Calculated properties

HSE06 hybrid DFT predicts that Ni incorporated on the Hf sublattice (NiHf) in monoclinic HfO2 in P2_1/c (charge +2, spin 1, about C1 symmetry, nucleus: Ni with 6 O at 1.84 to 2.01 Å, part of the defect, 1.94 Å from the atom with the most spin) (remark: transition-metal guests' couplings missed their lab check; a lower, rearranged state exists; the orbital term is left out, and may be large) has a b(⁶¹Ni) (A∥ = a_iso + 2b) of 0.70 MHz.
DD-PBE0 on HSE06 geometries predicts that Ni in an interstitial position (Ni_i) in hexagonal GaN (charge +2, spin 1, about C3v symmetry, nucleus: Ni with 6 N at 2.08 to 2.33 Å and 6 Ga at 2.29 to 2.63 Å, part of the defect and with the most spin) (remark: transition-metal guests' couplings missed their lab check; the orbital term is left out, and may be large) has a b(⁶¹Ni) (A∥ = a_iso + 2b) of 3.82 MHz.
HSE06 hybrid DFT gives a substitutional Ni atom (NiSi) in diamond cubic Si in Fd-3m (charge +1, spin 1/2, about C3v symmetry, nucleus: Ni with 4 Si at 2.28 to 2.29 Å, part of the defect and with the most spin) (remark: transition-metal guests' couplings missed their lab check; sensitive to the k-mesh; rough, as it's sensitive to the k-mesh; the orbital term is left out, and may be large) a b(⁶¹Ni) (A∥ = a_iso + 2b) of -28.7 MHz.
HSE06 hybrid DFT predicts that Ni incorporated on the Si sublattice (NiSi) in 4H-CSi in P6_3mc (4H polytype, charge -1, spin 3/2, on the hexagonal site of Si, about C3v symmetry, nucleus: Ni with 4 C at 1.97 to 1.99 Å, part of the defect and with the most spin) (remark: transition-metal guests' couplings missed their lab check; the orbital term is left out, and may be large) has a b(⁶¹Ni) (A∥ = a_iso + 2b) of 0.17 MHz.
PBEsol on HSE06 geometries gives Ni incorporated on the Ga sublattice (NiGa) in β-Ga2O3 in C2/m (charge -1, spin 1, on the Ga site with 6 O at a mean 2.00 Å, about Cs symmetry, nucleus: Ni with 6 O at 2.01 to 2.14 Å, part of the defect and with the most spin) (remark: transition-metal guests' couplings missed their lab check; the orbital term is left out, and may be large) a b(⁶¹Ni) (A∥ = a_iso + 2b) of 4.03 MHz.